Calculated properties

When Ni4(PO4)3 (P21/c) is calculated with r²SCAN+U, the rigidity modulus is 58 GPa and the E-modulus is 144 GPa.
When CuGaSeS (I212121) is calculated with r²SCAN+rVV10, the rigidity modulus is 35 GPa and the E-modulus is 92 GPa.
We ran r2SCAN meta-GGA on orthorhombic Y2Se2S (Immm) and found that its rigidity modulus is 28 GPa and its E-modulus is 70 GPa.
We ran r2SCAN meta-GGA on orthorhombic Ru5MgSc6 (Immm) and found that its rigidity modulus is 51 GPa and its E-modulus is 134 GPa.
When KNdO2 (R-3m) is calculated with r2SCAN meta-GGA, the rigidity modulus is 46 GPa and the E-modulus is 115 GPa.
We ran r2SCAN meta-GGA on orthorhombic VTi2O5 (Cmcm) and found that its rigidity modulus is 72 GPa and its E-modulus is 193 GPa.
When tetragonal AlAg2BSe4 (I-4) is calculated with r²SCAN+rVV10, the rigidity modulus is 11 GPa and the E-modulus is 32 GPa.
When monoclinic GaCo2Fe8 (C2/m) is calculated with r2SCAN meta-GGA, the rigidity modulus is 88 GPa and the E-modulus is 225 GPa.
We ran r2SCAN meta-GGA on hexagonal TmPm3 (P63/mmc) and found that its rigidity modulus is 22 GPa and its E-modulus is 54 GPa.
We ran r²SCAN+rVV10 on monoclinic GaTe (C2/m) and found that its rigidity modulus is 15 GPa and its E-modulus is 37 GPa.
We ran DFT (PBEsol) on orthorhombic AlZnSbTe (Pca21) and found that its rigidity modulus is 26 GPa and its E-modulus is 66 GPa.
When Mg2GeO4 (P4122) (no spin) is calculated with r2SCAN meta-GGA, the rigidity modulus is 85.9 GPa and the E-modulus is 220 GPa. In experiments on Mg2GeO4 (spinel, Fd-3m), the shear modulus is 110 GPa (single crystal, 298 K).
We ran r2SCAN meta-GGA on hexagonal AuLaO2 (P63/mmc) and found that its rigidity modulus is 18 GPa and its E-modulus is 52 GPa.
We ran r2SCAN meta-GGA on beta-Al2TiO5 (Cmcm) and found that its rigidity modulus is 105 GPa and its E-modulus is 268 GPa. Measurements on Al2TiO5 (Cmcm) find a Young's modulus of 18 GPa (300 to 1260 K, mean over range, likely microcracked ceramic).
When tetragonal TiPbO3 (P4mm) is calculated with r²SCAN+rVV10, the rigidity modulus is 53 GPa and the E-modulus is 133 GPa. As measured, it has a Young's modulus of 81 GPa (298 K).
We ran r2SCAN meta-GGA on rhombohedral GaCo8Zr3 (R3m) and found that its rigidity modulus is 45 GPa and its E-modulus is 123 GPa.
When D022 Ni3Ta (I4/mmm) is calculated with r2SCAN meta-GGA, the rigidity modulus is 105 GPa and the E-modulus is 274 GPa.
When ErZnAl (P63/mmc) is calculated with r2SCAN meta-GGA, the rigidity modulus is 59 GPa and the E-modulus is 143 GPa.
We ran r2SCAN meta-GGA on RuAs (Pnma) and found that its rigidity modulus is 86 GPa and its E-modulus is 223 GPa.
When tetragonal Zn2GeS4 (I-4) is calculated with r²SCAN+rVV10, the rigidity modulus is 32 GPa and the E-modulus is 80 GPa.
We ran r2SCAN meta-GGA on hexagonal Pt2LaCaP2 (P-6m2) and found that its rigidity modulus is 47 GPa and its E-modulus is 123 GPa.
When trigonal GeSi3O8 (P3221) is calculated with r2SCAN meta-GGA, the rigidity modulus is 39 GPa and the E-modulus is 90 GPa.
When Ge5Te6 (C2/c) is calculated with r2SCAN meta-GGA, the rigidity modulus is 15 GPa and the E-modulus is 36 GPa.
When CaF2-type NiSi2 is calculated with r2SCAN meta-GGA, the rigidity modulus is 58.2 GPa and the E-modulus is 156 GPa.
When monoclinic Co3RbO6 (C2/m) is calculated with r2SCAN meta-GGA, the rigidity modulus is 34 GPa and the E-modulus is 89 GPa.
When CsCl-type ZnLa is calculated with r²SCAN+rVV10, the rigidity modulus is 28 GPa and the E-modulus is 71 GPa.
When orthorhombic CrSc3C4 (Immm) is calculated with r²SCAN+rVV10, the rigidity modulus is 137 GPa and the E-modulus is 327 GPa.
We ran r²SCAN+rVV10 on orthorhombic NiLa2Si (Pmc21) and found that its rigidity modulus is 18 GPa and its E-modulus is 50 GPa.
When Ca3SnSe4 (R-3m) is calculated with r2SCAN meta-GGA, the rigidity modulus is 33 GPa and the E-modulus is 83 GPa.
We ran r2SCAN meta-GGA on orthorhombic InCuLa2Se5 (Pnma) and found that its rigidity modulus is 31 GPa and its E-modulus is 80 GPa.
We ran r2SCAN meta-GGA on monoclinic Sr3Li4Si2N6 (C2/m) and found that its rigidity modulus is 67 GPa and its E-modulus is 164 GPa.
We ran r2SCAN meta-GGA on monoclinic Sn2O9P2 (C2/m) and found that its rigidity modulus is 59 GPa and its E-modulus is 148 GPa.